hybrid DFT (HSE06) predicts that Zn_Al near the a-Al2O3/a-InGaZnO4 interface (5-coordinated site (all O) in amorphous InGaZnO4, 0.0 Å away from interface 1) (remark: one site in one model; a metastable level; this method missed its lab check) has an ε(0/-1) − E_VBM, a-InGaZnO4 of 1.19 eV, a trap level (0/-1) below EC of a-InGaZnO4 of 1.44 eV, an ε(0/-1) − E_VBM, a-Al2O3 of 0.80 eV and a trap level (0/-1) below EC of a-Al2O3 of 4.64 eV. TASK predicts that N on O's site near the interface of amorphous SiO2 on amorphous InGaZnO4 (model 2) (1.5 Å into the amorphous InGaZnO4 from interface 1) (remark: one site in one model; a metastable level in HSE06; the defect moves or rebonds away from this site; an unsure charge correction; the same calculation in HSE06 missed its lab check) has an ε(+3/+2) − E_VBM, a-InGaZnO4 of 1.06 eV.